Computed values

* adsorbate-free Co (0001) facet, surface Co atom (bonded to H and 9 Co; level with the adsorbate-free surface's top heavy atom; one of 2 alike) beside reacted B2H6 (split into B2H5 (on Co) and H (on Co)), adsorbed at a surface density of 1.19 × 10¹⁴ per cm²: RPBE ΔSCF on r2SCAN+rVV10 geometries (remark: its lab check passed, but had no case like this; other products may be lower; about the mean of a spin-split line) Co 2p3/2 core-level shift with respect to the substrate line -0.13 eV
* bare CoSi2(111), ending in a Si-Co-Si trilayer, surface Co atom (bonded to 7 Si, and to Si of the adsorbate; 0.4 Å below the adsorbate-free surface's top heavy atom) beside reacted SiMeCl3 (split into CH3Cl2Si (on Co and Si) and Cl (on Co and Si)), coverage 0.91 per nm²: RPBE ΔSCF on r2SCAN+rVV10 geometries (remark: its lab check passed, but had no case like this; other products may be lower) Co 2p3/2 core-level shift with respect to the substrate line 0.24 eV